Calculated properties

compound	symmetry	functional	remark	result
tetragonal Cs2YbBr4	I4/mmm	r2SCAN	-	D_calc 4.425 g/cm^3; mean nearest-neighbor separation 3.050 Å; unit-cell edge length a 5.613 Å; c 18.07 Å; average distance between each Br atom and its closest neighbour 2.830 Å
tetragonal Sc4AlInSi4	P4/m	r2SCAN	-	D_calc 4.000 g/cm^3; mean nearest-neighbor separation 2.576 Å; unit-cell edge length a 6.724 Å; c 3.985 Å; Al–neighbour distance averaged over the 4 closest atoms 2.578 Å; In–neighbour distance averaged over the 4 closest atoms 2.756 Å
tetragonal YBiNb2O8	I-4	HSE06	-	D_calc 6.600 g/cm^3; mean nearest-neighbor separation 1.948 Å; unit-cell edge length a 5.249 Å; c 11.17 Å; Bi–neighbour distance averaged over the 8 closest atoms 2.431 Å; Y–neighbour distance averaged over the 8 closest atoms 2.374 Å
monoclinic ZrMnIn3	P2/m	r2SCAN	not the ground state	D_calc 7.690 g/cm^3; mean nearest-neighbor separation 2.997 Å; unit-cell edge length a 6.957 Å; length of lattice vector b 4.350 Å; c 7.008 Å; conventional unit-cell parameter β 92.23 °